- Sc2TeSe (space group P-6m2, no. 187): r²SCAN nearest neighbours (Sc–Se) 2.78 Å, nearest neighbours (Sc–Te) 2.92 Å
- yttrium cobalt nickel phosphide Y2CoNi3P4 (space group P-4m2, no. 115): r²SCAN nearest neighbours (Ni–P) 2.24 Å, nearest neighbours (Co–P) 2.31 Å, nearest neighbours (Y–P) 2.99 Å
- Ti2Ta4C3P3 (space group C2/c, no. 15): r²SCAN nearest neighbours (Ti–C) 2.18 Å, nearest neighbours (Ta–C) 2.20 Å, nearest neighbours (Ti–P) 2.50 Å
- ScTaMn4 (space group R3m): r²SCAN nearest neighbours (Mn–Mn) 2.46 Å, nearest neighbours (Sc–Mn) 2.85 Å, nearest neighbours (Ta–Mn) 2.90 Å
- barium scandium plutonium oxide Ba3ScPu2O9 (space group P-3m1, no. 164): r²SCAN nearest neighbours (Sc–O) 2.11 Å, nearest neighbours (Pu–O) 2.14 Å, nearest neighbours (Ba–O) 2.96 Å
- C6H14Cl2N8Sn (space group P21/c, no. 14): r²SCAN+rVV10 nearest neighbours (N–H) 1.02 Å, nearest neighbours (C–H) 1.08 Å, nearest neighbours (C–N) 1.31 Å, nearest neighbours (Sn–C) 2.12 Å, nearest neighbours (H–Cl) 2.29 Å
- rubidium potassium telluride RbK3Te2 (space group P-4m2, no. 115): r²SCAN+rVV10 nearest neighbours (K–Te) 3.53 Å, nearest neighbours (Rb–Te) 3.59 Å
- NbRuTe2 (space group P21/c): r²SCAN+rVV10 nearest neighbours (Ru–Ru) 2.55 Å, nearest neighbours (Ru–Te) 2.61 Å, nearest neighbours (Ru–Nb) 2.66 Å
- hafnium niobium silver germanide HfNbAg2Ge4 (space group P4mm, no. 99): r²SCAN nearest neighbours (Ag–Ag) 2.68 Å, nearest neighbours (Ge–Ge) 2.68 Å, nearest neighbours (Ag–Ge) 2.74 Å, nearest neighbours (Hf–Ge) 2.77 Å, nearest neighbours (Nb–Ge) 2.77 Å
- Sc2MnAl3 intermetallic (space group P63/mmc, no. 194): r²SCAN nearest neighbours (Mn–Al) 2.64 Å, nearest neighbours (Sc–Al) 3.03 Å
- Li4RhIn intermetallic (space group P21/m, no. 11): r²SCAN nearest neighbours (Li–Li) 2.41 Å, nearest neighbours (Li–Rh) 2.66 Å, nearest neighbours (Rh–In) 2.68 Å
- Hf3Zr intermetallic (space group Imm2, no. 44): r²SCAN nearest neighbours (Hf–Hf) 3.13 Å, nearest neighbours (Hf–Zr) 3.13 Å